Relaxed structures from a DFT study of N on O's site near the interface of amorphous SiO2 on amorphous InGaZnO4

They can include metastable forms and reference structures, such as a clean host or a free molecule. Learned potentials proposed many of the starting structures, and made any amorphous part.

A periodic cell (Ga40In40NO299Si70Zn40, charge +2, net moment 1 μB), relaxed in HSE06:
490
Lattice="11 11 0 -11 11 0 0 0 26.3236" pbc="T T T"
O -4.123 4.578 0.03
O -6.243 10.338 0.03
O 4.77 10.331 0.031
Si -1.679 10.107 0.08
Si 9.33 10.108 0.064
O -3.369 9.981 0.178
O 7.639 9.992 0.182
O -1.242 11.578 0.398
O 9.777 11.582 0.351
O -4.282 12.915 0.408
O 6.722 12.926 0.445
O 1.582 7.525 0.518
Zn 0.466 16.828 0.532
O 1.575 18.518 0.531
Zn -2.135 2.174 0.554
Zn 0.459 5.849 0.551
Zn -2.15 13.177 0.581
O -6.345 14.785 0.562
O 4.645 14.795 0.584
O 2.167 2.516 0.712
Ga -4.719 11.174 0.711
Ga 6.287 11.18 0.722
O 2.181 13.519 0.72
O -8.861 10.452 0.83
O 2.144 10.455 0.831
In -5.603 5.831 0.941
In 5.415 5.82 0.902
O -1.436 17.087 0.942
O -1.442 6.097 0.986
O -4.347 7.486 1.124
O 6.647 7.489 1.12
O -0.962 20.094 1.143
O -0.98 9.085 1.159
In -2.353 18.64 1.799
Zn 3.017 3.895 1.949
In -2.369 7.643 1.853
Ga 0.967 8.779 1.89
Ga 0.945 19.777 1.895
Zn 3.024 14.896 1.976
O -1.918 3.305 2.102
O -1.913 14.295 2.136
O 1.097 4.789 2.156
In -9.06 12.039 2.193
In 1.947 12.044 2.201
O 1.088 15.78 2.159
O -4.931 10.793 2.479
O 6.06 10.819 2.489
O 4.331 5.45 2.668
Zn -6.364 9.403 2.731
Zn 4.647 9.425 2.734
O 4.328 16.454 2.71
Ga -0.281 3.67 2.799
O 2.779 8.507 2.841
Ga -0.275 14.657 2.826
O -8.259 8.495 2.855
O 0.038 7.555 3.093
O -10.244 10.294 3.137
O -0.006 18.559 3.108
O 0.45 2.059 3.245
O 0.775 10.284 3.15
O -4.994 13.854 3.177
O 5.985 13.892 3.207
O 0.463 13.05 3.27
O -7.46 10.955 3.374
O 3.545 10.985 3.37
O -7.856 13.546 3.413
Zn -3.119 13.592 3.421
Zn 7.859 13.594 3.365
O 8.182 8.611 3.547
O 3.137 13.569 3.458
O -2.818 8.568 3.64
Zn 3.7 7.027 3.757
Zn -3.501 10.352 3.799
Zn 7.498 10.379 3.79
Ga -5.429 15.531 3.758
Ga 5.557 15.558 3.833
O -3.943 16.61 3.802
Zn 0.851 16.969 3.818
Zn 3.672 18.03 3.787
O -3.977 5.657 3.94
Zn 0.87 5.962 3.851
In -5.919 12.211 4.007
In 5.072 12.24 4.051
Ga -8.746 9.877 4.154
Ga 2.285 9.879 4.153
O -2.419 11.936 4.172
O 8.555 11.97 4.151
O -5.849 8.254 4.305
O 5.17 8.265 4.313
O -0.614 4.613 4.42
O -0.597 15.605 4.457
In -0.36 0.681 4.572
Zn 6.883 7.428 4.62
In -0.336 11.67 4.604
In -1.007 8.224 4.76
In -1.079 19.222 4.77
Zn -4.114 7.44 4.851
O 2.45 6.19 4.973
O 2.394 17.196 4.979
Ga -8.425 13.218 5.149
Ga 2.565 13.219 5.186
O -4.71 10.935 5.266
O 6.294 10.949 5.278
In -2.543 16.024 5.321
In -2.545 4.978 5.354
O -9.291 11.595 5.394
O 1.72 11.584 5.422
O -6.176 15.624 5.44
O 4.768 15.622 5.501
O 7.313 14.245 5.592
O -3.626 14.254 5.555
O -8.532 9.058 5.739
O 2.606 9.073 5.721
O -0.847 9.992 5.711
O -2.507 18.024 5.743
O -0.927 21.017 5.67
O -2.34 6.98 5.829
O -6.731 12.871 5.87
O 4.239 12.86 5.927
Zn -5.811 9.369 5.962
Zn 5.221 9.383 6.014
O 0.247 7.148 6.119
O -0.866 1.963 6.194
O 1.889 3.613 6.177
Zn -0.074 3.75 6.189
O -0.828 12.948 6.239
O 0.124 18.171 6.189
Ga 3.199 4.984 6.287
In -3.004 12.287 6.272
In 7.951 12.283 6.278
O 1.888 14.588 6.266
Zn -0.098 14.754 6.254
Ga 3.146 16.002 6.313
Ga 1.982 7.551 6.515
Ga 1.87 18.535 6.535
Ga -5.277 14.556 6.697
Ga 5.702 14.592 6.768
O -4.693 7.997 6.975
O 6.209 8.086 7.174
O -1.466 4.821 7.251
In -8.944 10.548 7.264
In 2.096 10.538 7.276
O -1.524 15.88 7.285
O 3.198 6.458 7.441
Ga -0.972 6.692 7.46
O -6.725 10.157 7.482
O -4.787 12.893 7.506
O 2.909 17.375 7.493
Zn -1.011 9.97 7.631
Zn 9.924 9.995 7.585
O 4.278 10.195 7.55
Ga -6.392 11.978 7.607
O 6.181 12.913 7.553
Ga -0.995 17.711 7.597
O -4.36 4.947 7.744
Ga 4.577 12.014 7.699
O -3.003 10.72 7.779
O 7.945 10.739 7.843
O -6.981 14.947 7.842
O -4.447 15.888 7.786
Ga -3.449 8.899 7.968
O 4.059 14.952 7.962
Zn 5.353 6.623 8.145
Zn -0.49 1.788 8.16
O -1.732 8.229 8.227
O 1.661 8.662 8.204
Ga 7.485 8.914 8.166
O -8.142 12.292 8.211
Zn -0.472 12.769 8.245
O -1.783 19.267 8.214
O -10.685 11.05 8.348
O 2.818 12.305 8.305
O -2.362 13.248 8.344
O 1.688 19.708 8.312
Zn -5.263 6.628 8.396
O 0.365 11.037 8.406
O 8.623 13.259 8.351
Ga 2.535 3.046 8.556
Ga -2.97 4.008 8.592
Ga 2.502 14.086 8.562
Ga -2.982 14.994 8.588
O 0.382 6.203 8.742
O 0.668 14.337 8.835
O 0.705 3.275 8.852
O 0.318 17.271 8.899
Ga -3.869 12.233 9.178
Ga 7.073 12.287 9.206
In 2.25 7.03 9.421
O -6.59 7.584 9.502
O -5.751 11.605 9.508
In 2.301 18.009 9.457
Ga -0.191 4.728 9.64
O 4.389 7.63 9.598
In -6.191 9.562 9.639
O 5.202 11.662 9.618
O -4.126 8.891 9.686
In 4.849 9.604 9.716
Zn -5.876 15.061 9.732
Ga -0.212 15.74 9.71
O -2.034 4.948 9.887
O 6.958 9.089 9.938
Zn 0.93 9.672 9.931
O -4.188 14.074 9.906
O 6.802 14.141 9.904
Zn 5.06 15.027 9.883
O -2.072 15.9 9.954
Zn 1.104 20.698 9.99
O -7.556 14.116 10.248
O 3.312 14.038 10.341
O -4.834 5.85 10.541
O -5.006 16.707 10.534
O 3.143 5.719 10.727
O 2.937 10.102 10.733
O 3.307 16.66 10.708
O -7.968 10.275 10.781
O -0.68 10.269 10.836
O -3.238 11.51 10.768
O 7.843 11.664 10.783
O -0.367 21.582 10.919
In -2.609 9.484 10.986
In 8.67 9.828 11.005
In 3.233 12.097 10.97
In -7.304 12.229 11.027
O 1.305 8.073 11.122
O -1.703 18.744 11.118
Ga -3.109 5.709 11.242
Ga -3.317 16.512 11.232
O 1.501 19.099 11.25
O 0.482 4.988 11.339
Ga 4.614 6.645 11.348
O -1.13 2.591 11.369
Ga -6.288 6.661 11.4
O 0.54 15.907 11.397
Ga 0.027 1.227 11.472
Zn 2.308 4.153 11.515
O -1.303 13.417 11.459
Zn 2.397 15.206 11.586
O -2.108 7.19 11.712
O 1.631 1.94 11.847
Ga -0.434 11.83 11.807
In -3.382 13.342 11.8
In 7.81 13.497 11.762
N -2.591 18.148 11.913
O 1.305 12.507 11.954
O -6.273 8.402 12.126
O -5.505 12.928 12.141
O 4.652 8.361 12.231
In 0.13 6.881 12.347
O 5.794 13.259 12.312
In 0.515 17.747 12.532
O -3.307 4.445 12.589
Zn -0.538 14.76 12.599
O -3.565 15.304 12.595
Zn -0.473 3.891 12.659
In 2.575 8.911 12.676
In -8.285 9.211 12.724
O -3.431 9.366 12.9
O 4.508 5.651 13.128
O 3.672 11.944 13.076
O 4.651 16.482 13.111
O 9.09 9.994 13.261
O -7.474 11.786 13.28
O 2.133 6.855 13.428
O -1.081 10.99 13.397
O 2.402 4.154 13.5
O -10.029 10.326 13.475
O 6.022 10.799 13.525
Si 5.207 12.295 13.485
O 2.507 15.019 13.517
O 2.351 17.73 13.482
Zn -2.497 7.781 13.612
Ga -5.264 9.039 13.586
Si -5.939 12.279 13.583
O -0.851 16.451 13.611
O -0.748 5.503 13.693
O -0.605 8.348 13.705
Zn -2.344 18.826 13.713
Ga 5.428 9.017 13.77
O 1.351 10.141 13.809
Si 3.046 5.608 13.927
O -5.064 10.948 13.858
Zn -3.079 11.034 13.888
In 6.048 15.008 13.907
O -0.384 19.08 13.877
In 1.981 2.07 14.01
O -0.115 2.504 14.029
In 1.873 12.895 13.969
O 8.352 12.891 13.979
O -2.833 12.953 14.009
In -5.11 15.221 13.965
Si 3.218 16.453 13.952
Si -0.4 20.686 14.007
O -0.178 13.628 14.149
Si -0.191 9.841 14.161
Zn 7.781 11.094 14.276
O -4.396 7.604 14.444
O 6.807 8.049 14.531
O -7.016 9.169 14.539
O -5.876 13.483 14.631
O 3.885 9.102 14.736
O 5.401 13.209 14.775
Si -1.46 2.461 14.938
Si -1.59 13.467 14.942
Si -1.225 5.406 15.227
Si -1.281 16.363 15.171
O -4.748 16.496 15.444
O -2.354 17.604 15.439
O -1.85 3.936 15.46
O -4.569 5.111 15.528
O 3.367 5.633 15.516
O -2.358 6.561 15.465
O -2.02 14.96 15.458
O 3.504 16.521 15.534
O -0.777 21.066 15.554
Si -4.021 6.576 15.655
O -0.698 9.989 15.711
Si -3.979 17.833 15.671
O 2.209 12.889 15.92
O -8.926 12.965 15.987
Si -7.009 9.609 16.12
O -0.009 16.553 16.121
O -1.24 1.532 16.237
O 0.047 5.614 16.171
O -1.328 12.513 16.215
Si 3.963 9.637 16.276
O 5.312 10.559 16.292
O -5.688 10.503 16.367
O 7.841 10.813 16.394
O -8.312 10.454 16.534
O -3.15 10.733 16.47
Si 9.482 11.001 16.631
O 2.661 10.432 16.737
Si -1.541 10.978 16.668
Si 3.588 5.083 17.025
O -6.614 14.691 17.002
O -4.406 7.238 17.067
O 6.681 7.429 17.115
O -6.828 8.337 17.079
O 4.404 14.647 17.094
Si 3.584 16.018 17.063
Si -8.576 11.949 17.154
Si 2.429 11.985 17.203
O 4.251 8.447 17.299
Si -4.533 11.135 17.271
Si 6.447 11.131 17.277
O -4.755 12.735 17.382
O 6.274 12.707 17.507
O 2.062 15.842 17.61
Si 0.555 16.423 17.623
O 2.11 4.93 17.681
Si 0.582 5.461 17.676
Si -5.787 7.409 17.896
Si -6.091 13.492 17.937
O 4.512 6.037 17.965
Si 5.299 7.433 17.98
O -7.271 12.393 18.019
Si 4.928 13.467 18.032
O 4.403 17.024 18.037
O 9.881 10.695 18.141
O 3.736 12.379 18.096
O -1.108 10.752 18.192
O -9.788 11.864 18.213
O 1.167 12.059 18.2
O 0.563 17.925 18.236
O 0.529 6.95 18.308
O -0.401 4.472 18.496
O -0.442 15.489 18.492
O 6.488 10.374 18.692
O -4.523 10.511 18.758
Si -0.132 0.65 19.041
Si -0.136 11.721 19.063
O -0.966 2.011 19.275
O -5.286 8.05 19.304
O 5.795 7.963 19.432
O -1.013 13.046 19.355
O -5.708 14.088 19.394
O 5.33 14.052 19.484
O 2.57 8.023 19.634
O 2.575 19.065 19.569
Si 1.136 18.331 19.682
Si -0.677 3.514 19.767
Si 1.109 7.334 19.753
Si -0.697 14.559 19.79
Si 5.876 9.522 19.927
Si -5.157 9.568 19.899
O -6.691 9.93 20.285
O 4.336 9.882 20.282
O -10.802 10.964 20.445
O 0.287 11.01 20.434
O 3.084 3.985 20.47
O 0.144 8.378 20.512
O 3.101 14.972 20.48
O 1.324 16.987 20.538
O 0.14 19.344 20.45
O 1.26 5.971 20.591
O 0.632 3.446 20.7
O -1.911 4.064 20.674
O 0.629 14.492 20.697
Si -6.332 14.828 20.672
Si 4.68 14.828 20.725
O -1.91 15.138 20.711
Si -7.697 8.794 20.826
O 5.229 5.339 20.859
Si 3.309 8.781 20.864
O 5.248 16.336 20.889
Si 1.727 4.529 21.122
Si 1.748 15.551 21.11
O -4.321 9.737 21.258
Si 0.6 9.713 21.323
O 6.715 9.797 21.258
Si 0.575 20.661 21.302
O -6.971 7.644 21.717
O -8.852 9.55 21.661
O 2.173 9.573 21.69
O 4.03 7.639 21.767
O -6.04 13.981 22.01
Si -6.004 6.402 22.076
Si 4.991 6.377 22.073
O 4.941 13.999 22.082
Si -2.196 3.964 22.264
Si -2.196 14.961 22.293
O 6.454 6.924 22.43
O -4.548 6.965 22.436
O -3.471 14.019 22.538
O 7.526 14.033 22.544
O 1.881 4.702 22.712
O -0.181 9.821 22.708
O 1.891 15.74 22.701
O -0.178 20.744 22.703
O -2.115 8.041 22.834
Si -4.26 10.352 22.771
Si 6.762 10.375 22.788
O -2.138 19.024 22.822
O -4.937 11.816 22.864
O 6.082 11.834 22.911
O -0.854 3.442 22.991
O -2.475 5.42 22.957
Si -4.901 13.412 22.994
Si 6.108 13.431 23.034
O -0.852 14.416 22.999
O -2.48 16.396 23.047
O -2.678 10.6 23.06
O 8.347 10.603 23.073
Si -3.155 6.877 23.204
Si -3.172 17.869 23.226
O 4.345 5.537 23.322
O 4.344 16.578 23.334
Si 9.419 9.447 23.39
Si -1.578 9.476 23.391
O -4.907 9.365 23.847
O 6.111 9.361 23.834
Si 2.897 5.058 23.9
Si 2.9 16.073 23.902
O -5.236 13.871 24.515
Si -0.446 3.478 24.559
O 5.791 13.896 24.555
Si -0.432 14.448 24.566
O 2.361 6.357 24.728
O 2.357 17.355 24.749
O 0.715 2.389 24.823
O 2.959 3.702 24.793
O -3.414 6.908 24.816
O 0.734 13.365 24.827
O 2.962 14.707 24.785
O -3.429 17.929 24.832
O -1.322 9.433 24.976
O -1.329 20.399 24.974
O -8.165 9.101 25.078
O 2.843 9.107 25.074
O -8.046 11.927 25.109
O 2.981 11.933 25.12
O -0.099 15.939 25.149
O -0.12 4.964 25.16
O -1.885 3.219 25.299
O -1.865 14.194 25.314
Si 2.226 2.377 25.42
Si 2.244 13.379 25.426
In -4.801 8.453 25.625
In 6.187 8.47 25.629
In -2.293 16.274 25.619
In -2.301 5.29 25.663
Si 2.768 7.595 25.696
Si 2.763 18.595 25.713
Si -7.843 10.494 25.888
Si 3.167 10.494 25.892
Si -5.053 14.226 26.079
Si 5.953 14.241 26.122
O -6.685 7.297 26.185
O 4.32 7.292 26.161
O -4.124 15.565 26.289

A periodic cell (Ga40In40NO299Si70Zn40, charge +1), relaxed in HSE06:
490
Lattice="11 11 0 -11 11 0 0 0 26.3236" pbc="T T T"
O -4.127 4.572 0.017
O 4.752 10.322 0.014
Si -1.684 10.091 0.091
Si 9.31 10.077 0.09
O -3.372 9.973 0.169
O 7.618 9.972 0.176
O -1.245 11.557 0.433
O 9.756 11.554 0.363
O -4.285 12.899 0.406
O 6.712 12.914 0.406
O 1.554 7.501 0.508
O 1.56 18.509 0.536
Zn -2.147 2.154 0.563
Zn 0.442 5.814 0.593
Zn -2.162 13.158 0.6
O -6.354 14.758 0.556
O 4.639 14.785 0.56
Zn 0.439 16.818 0.567
O 2.16 2.496 0.718
Ga -4.722 11.16 0.717
Ga 6.273 11.173 0.696
O 2.172 13.505 0.705
O -8.822 10.45 0.823
O 2.124 10.454 0.792
In -5.607 5.822 0.929
In 5.393 5.797 0.906
O -1.464 6.058 1.003
O -1.466 17.059 0.973
O -4.348 7.474 1.121
O 6.629 7.464 1.122
O -1.002 9.045 1.156
O -1.003 20.062 1.176
In -2.389 18.61 1.842
In -2.379 7.609 1.879
Ga 0.934 8.729 1.897
Ga 0.941 19.726 1.934
Zn 3.003 3.865 1.969
Zn 3.009 14.881 1.962
O -1.932 3.232 2.145
O 1.071 4.742 2.186
In -9.066 12.003 2.199
In 1.906 12.016 2.174
O -1.94 14.245 2.176
O 1.064 15.744 2.17
O -4.948 10.762 2.475
O 6.044 10.81 2.456
O 4.317 5.406 2.664
Zn 4.618 9.406 2.683
O 4.328 16.429 2.69
Ga -0.296 3.614 2.836
O 2.73 8.476 2.815
Zn -6.384 9.376 2.764
Ga -0.3 14.625 2.849
O -8.278 8.464 2.88
O 0.004 7.489 3.084
O -10.236 10.266 3.115
O 0.75 10.261 3.109
O -0.017 18.491 3.096
O -4.998 13.826 3.184
O 5.999 13.869 3.178
O 0.451 2.011 3.285
O 3.511 10.958 3.311
O 0.454 13.022 3.288
O -7.475 10.921 3.387
O -7.859 13.506 3.416
Zn 7.86 13.509 3.422
O 3.133 13.553 3.435
Zn -3.128 13.533 3.481
O 8.163 8.578 3.601
Zn 3.675 7.001 3.723
O -2.816 8.545 3.67
Zn -3.56 10.307 3.834
Zn 7.423 10.327 3.807
Ga -5.438 15.503 3.771
Ga 5.563 15.531 3.805
Zn 3.666 17.996 3.786
O -3.966 5.622 3.943
Zn 0.832 5.903 3.904
O -3.976 16.609 3.857
Zn 0.83 16.913 3.863
In -5.946 12.192 4.014
In 5.029 12.23 3.982
Ga 2.256 9.86 4.125
O 5.142 8.239 4.225
Ga -8.771 9.864 4.194
O -2.427 11.855 4.221
O 8.553 11.869 4.206
O -5.849 8.208 4.307
O -0.639 4.534 4.463
O -0.62 15.552 4.486
In -0.362 0.633 4.613
In -0.344 11.63 4.619
Zn 6.835 7.413 4.747
In -1.005 8.164 4.769
In -1.072 19.153 4.764
Zn -4.125 7.397 4.873
O 2.453 6.16 4.955
O 2.402 17.142 4.965
O 6.172 10.925 5.224
Ga -8.439 13.183 5.156
Ga 2.555 13.221 5.164
O -4.787 10.889 5.267
In -2.567 15.996 5.342
In -2.565 4.924 5.373
O -9.277 11.549 5.408
O 1.747 11.569 5.372
O -6.208 15.578 5.443
O 4.78 15.603 5.472
O -3.638 14.211 5.554
O 7.298 14.167 5.589
O 2.641 9.036 5.682
O -0.497 9.869 5.706
O -0.553 20.867 5.662
O -2.342 6.933 5.837
O -8.446 9.02 5.756
O -2.482 17.996 5.777
Zn 5.094 9.364 5.924
O -6.743 12.86 5.886
O 4.258 12.902 5.888
Zn -5.879 9.315 5.984
O 1.856 3.589 6.133
O 0.254 7.024 6.095
O 0.154 18.049 6.153
O -0.89 1.862 6.281
Zn -0.102 3.646 6.265
Ga 3.165 4.937 6.284
In 7.922 12.237 6.32
In -3.026 12.269 6.319
O -0.847 12.884 6.278
O 1.87 14.571 6.263
Zn -0.128 14.697 6.312
Ga 3.164 15.974 6.301
Ga 1.975 7.518 6.482
Ga 1.875 18.507 6.527
Ga -5.311 14.533 6.715
Ga 5.664 14.517 6.728
O 6.16 7.977 6.948
O -4.693 7.943 6.966
In 2.009 10.492 7.218
O -1.507 4.752 7.271
In -8.999 10.487 7.301
O -1.551 15.841 7.295
O 3.193 6.426 7.419
O 3.029 17.399 7.44
Ga -0.961 6.61 7.458
O -6.723 10.124 7.547
O 4.242 10.171 7.521
O 8.05 10.505 7.467
O -2.838 10.573 7.543
O -4.815 12.867 7.518
Zn -1.077 20.897 7.508
Zn -0.957 9.863 7.583
Ga -6.437 11.957 7.618
Ga 4.495 11.997 7.623
O 6.136 12.832 7.589
Ga -0.943 17.646 7.599
O -4.379 4.862 7.715
O -4.468 15.903 7.736
Ga -3.405 8.848 7.898
Ga 7.47 8.799 7.938
O -7.025 14.912 7.867
O 4.002 14.892 7.909
Zn 5.273 6.626 8.071
O 1.621 8.611 8.149
O -1.712 8.134 8.231
O -8.198 12.242 8.175
O 2.735 12.274 8.159
O -1.791 19.156 8.238
Zn -0.576 1.661 8.298
Zn -0.572 12.701 8.305
O 1.624 19.608 8.271
Zn -5.199 6.591 8.395
O -10.738 10.928 8.413
O 0.338 10.992 8.428
O 8.522 13.157 8.43
O -2.449 13.262 8.389
Ga 2.398 14.033 8.478
Ga 2.515 2.973 8.609
Ga -3.008 3.946 8.615
Ga -3 15.065 8.597
O 0.393 6.119 8.736
O 0.673 3.203 8.806
O 0.575 14.299 8.797
O 0.443 17.17 8.82
Ga -4.042 12.443 9.292
Ga 6.845 12.382 9.35
In 2.221 6.991 9.407
In 2.442 17.939 9.403
O -6.508 7.595 9.527
O -5.807 11.693 9.535
Ga -0.16 4.643 9.638
O 4.311 7.629 9.554
O -4.072 9.029 9.619
O 6.815 9.104 9.639
In 4.752 9.607 9.616
O 5.029 11.691 9.645
In -6.13 9.605 9.654
Ga -0.214 15.746 9.739
Zn 4.919 15.009 9.809
Zn -5.979 15.177 9.799
O -1.988 4.776 9.923
Zn 0.906 9.672 9.941
O -4.26 14.225 9.927
Zn 0.618 20.326 9.878
O 6.693 14.18 9.95
O -2.076 15.968 9.954
O 3.189 13.97 10.253
O -7.588 14.067 10.285
O -4.608 5.945 10.441
O -4.971 16.839 10.525
O 3.571 16.509 10.595
O 3.191 5.656 10.684
O 2.85 10.088 10.709
O -0.681 10.364 10.847
O 7.669 11.552 10.783
O -3.269 11.687 10.795
In -2.622 9.684 10.913
O -0.6 21.344 10.943
In 8.411 9.617 10.979
In 3.189 12.074 10.982
O 1.266 8.027 11.095
O -7.62 10.22 11.055
O -1.073 18.377 11.111
O 1.669 19.064 11.107
In -7.329 12.238 11.216
Ga -3.242 16.849 11.195
Ga -2.988 5.651 11.258
Ga -6.07 6.58 11.341
Ga 4.602 6.685 11.331
O 0.476 4.906 11.352
O 0.635 15.907 11.375
O -1.105 2.309 11.539
Zn 2.302 4.116 11.546
O -1.264 13.526 11.461
Zn 2.443 15.202 11.533
O -2.01 7.118 11.746
N -2.414 18.527 11.659
Ga 0.008 0.864 11.813
Ga -0.427 11.922 11.822
In 7.858 13.377 11.824
In -3.336 13.579 11.806
O 1.602 1.825 11.877
O 1.305 12.551 11.98
O -5.991 8.248 12.157
O 4.607 8.404 12.203
O -5.447 13.117 12.209
O 5.827 13.266 12.336
In 0.117 6.827 12.363
In 0.464 17.859 12.425
Zn -0.523 3.809 12.641
O -3.239 4.37 12.579
In -7.979 8.811 12.583
In 2.529 8.889 12.648
Zn -0.475 14.864 12.615
O -3.468 15.567 12.554
O -3.346 9.448 12.836
O 4.52 5.701 13.116
O 3.653 12.011 13.073
O 4.739 16.473 13.087
O 2.437 17.765 13.326
O 2.131 6.84 13.409
O 8.872 9.981 13.429
O -1.036 11.063 13.411
O -7.387 12.013 13.443
O 2.444 4.145 13.507
O -10.604 11.021 13.489
Si 5.186 12.332 13.498
O 2.556 15.065 13.473
Zn -2.441 7.838 13.562
Ga -5.125 9.129 13.582
O 5.959 10.833 13.561
O -0.788 16.566 13.623
Zn -2.246 18.86 13.577
O -0.77 5.469 13.712
O -0.565 8.389 13.698
Si -5.833 12.439 13.661
Ga 5.395 9.041 13.751
O 1.381 10.162 13.798
O -4.988 11.046 13.815
Zn -3.022 11.161 13.796
O -0.184 19.357 13.799
Si 3.063 5.604 13.92
In 6.143 15.008 13.929
In -5.017 15.345 13.926
Si 3.288 16.482 13.886
In 1.875 2.049 14.048
In 1.89 12.969 13.973
O -2.762 13.082 13.958
O 8.332 12.923 14.095
Si -0.588 20.886 14.066
O -0.131 2.717 14.209
Si -0.162 9.883 14.156
O -0.133 13.738 14.17
O 6.795 8.049 14.397
Zn 7.671 11.15 14.409
O -4.246 7.751 14.504
O -6.938 9.2 14.467
O -5.592 13.592 14.733
O 3.884 9.111 14.764
O 5.381 13.251 14.787
Si -1.554 13.571 14.942
Si -1.488 2.526 15.053
Si -1.256 16.472 15.165
Si -1.212 5.405 15.257
O -2.318 17.737 15.369
O -4.572 5.232 15.483
O 3.397 5.653 15.508
O -2.291 6.599 15.538
O -1.987 15.064 15.459
O -4.684 16.56 15.466
O 3.479 16.598 15.481
O -1.932 3.991 15.579
Si -3.956 17.932 15.602
Si -3.942 6.657 15.679
O -0.665 10.053 15.705
O -0.823 21.058 15.677
O 2.202 12.945 15.926
O -8.955 13.001 16.038
Si -6.97 9.654 16.053
O -0.011 16.662 16.146
O 0.099 5.589 16.16
O -1.326 12.581 16.196
O -1.256 1.561 16.328
Si 3.952 9.671 16.29
O -5.658 10.556 16.311
O 5.295 10.601 16.329
O -8.286 10.485 16.453
O -3.127 10.781 16.471
O 7.811 10.853 16.479
O 2.654 10.485 16.741
Si -1.523 11.041 16.65
Si 9.451 11.031 16.721
Si 3.629 5.119 17.02
O 6.681 7.581 17.026
O -6.79 8.389 17.024
O -6.618 14.705 17.026
O 4.398 14.709 17.041
Si 3.577 16.081 17.01
O -4.37 7.281 17.099
Si -8.574 11.948 17.152
Si 2.428 12.037 17.204
O 4.223 8.496 17.339
Si -4.517 11.165 17.256
Si 6.413 11.185 17.325
O -4.742 12.756 17.412
O 6.264 12.771 17.5
O 2.065 15.896 17.58
Si 0.561 16.484 17.635
O 2.161 5.005 17.706
Si 0.616 5.478 17.67
O 4.593 6.072 17.922
Si -5.779 7.455 17.874
Si 5.332 7.494 17.941
Si -6.091 13.499 17.945
O -7.261 12.384 18.015
Si 4.919 13.542 18.001
O 4.393 17.08 17.99
O 3.735 12.448 18.089
O 9.849 10.711 18.23
O -1.088 10.807 18.174
O -9.763 11.775 18.234
O 1.179 12.12 18.214
O 0.512 6.966 18.304
O 0.581 17.975 18.272
O -0.35 4.478 18.5
O -0.429 15.536 18.5
O -4.532 10.509 18.73
O 6.445 10.463 18.753
Si -0.11 0.647 19.081
Si -0.127 11.763 19.064
O -0.916 2.028 19.287
O -5.325 8.076 19.306
O 5.842 7.995 19.402
O -1.011 13.084 19.357
O -5.716 14.083 19.409
O 5.327 14.14 19.443
O 2.556 8.018 19.641
O 2.594 19.113 19.599
Si 1.161 18.37 19.714
Si -0.637 3.531 19.773
Si 1.086 7.349 19.751
Si -0.702 14.598 19.79
Si 5.875 9.536 19.949
Si -5.157 9.592 19.895
O 4.333 9.862 20.316
O -6.676 9.976 20.321
O 0.297 11.038 20.43
O 3.102 4.063 20.466
O 0.124 8.409 20.493
O -10.788 10.996 20.505
O 3.089 14.964 20.49
O 0.163 19.371 20.495
O 1.218 5.995 20.61
O 1.362 17.018 20.553
O 0.665 3.454 20.713
O -1.875 4.083 20.676
O 0.614 14.531 20.709
Si -6.325 14.839 20.681
Si 4.674 14.863 20.711
O -1.921 15.164 20.712
O 5.282 5.33 20.885
Si -7.68 8.838 20.861
Si 3.297 8.762 20.876
O 5.207 16.381 20.881
Si 1.734 4.564 21.128
Si 1.749 15.57 21.12
O -4.296 9.749 21.24
Si 0.593 9.732 21.315
O 6.722 9.788 21.28
Si 0.592 20.687 21.351
O -8.833 9.586 21.704
O 2.161 9.563 21.695
O 4.016 7.609 21.765
O -6.957 7.688 21.755
O -6.067 13.973 22.016
O 4.971 14.014 22.046
Si -6.009 6.426 22.09
Si 5.001 6.37 22.088
Si -2.172 3.976 22.263
Si -2.215 14.964 22.291
O -4.536 6.951 22.435
O 6.448 6.955 22.45
O -3.491 14.017 22.517
O 7.547 14.046 22.53
O 1.891 4.716 22.717
O -0.188 9.843 22.699
O 1.883 15.752 22.71
O -0.168 20.748 22.749
O -2.111 8.053 22.838
Si -4.256 10.349 22.762
Si 6.766 10.377 22.805
O -2.128 19.018 22.835
O -4.946 11.808 22.858
O 6.1 11.846 22.897
O -0.842 3.443 23.001
O -2.453 5.43 22.962
Si -4.915 13.404 22.988
Si 6.125 13.444 23.012
O -0.878 14.417 23.007
O -2.679 10.611 23.065
O 8.351 10.593 23.102
O -2.504 16.393 23.051
Si -3.146 6.883 23.21
Si -3.174 17.872 23.238
O 4.36 5.526 23.337
O 4.339 16.588 23.34
Si 9.424 9.438 23.42
Si -1.577 9.489 23.395
O -4.893 9.343 23.826
Si 2.906 5.052 23.909
O 6.097 9.379 23.853
Si 2.897 16.075 23.91
O -5.235 13.86 24.511
O 5.792 13.914 24.526
Si -0.442 3.466 24.573
Si -0.448 14.447 24.573
O 2.364 6.349 24.725
O 0.717 2.374 24.829
O 2.955 3.693 24.797
O -3.408 6.91 24.819
O 0.725 13.366 24.814
O 2.959 14.699 24.774
O 2.35 17.348 24.762
O -3.432 17.928 24.843
O -1.309 9.448 24.976
O -1.332 20.367 25.002
O -8.17 9.092 25.072
O 2.831 9.09 25.06
O -8.037 11.924 25.095
O 2.973 11.927 25.09
O -0.118 4.951 25.178
O -0.12 15.938 25.16
O -1.882 3.203 25.31
O -1.873 14.179 25.333
Si 2.228 2.365 25.427
Si 2.237 13.371 25.412
In -4.806 8.459 25.627
In 6.173 8.456 25.636
In -2.307 16.267 25.635
In -2.301 5.281 25.659
Si 2.751 7.585 25.699
Si 2.753 18.593 25.721
Si -7.829 10.489 25.873
Si 3.152 10.487 25.867
Si -5.058 14.208 26.079
Si 5.948 14.238 26.1
O -6.693 7.297 26.19
O 4.301 7.286 26.178
O -6.22 10.327 26.304
O -4.138 15.553 26.287
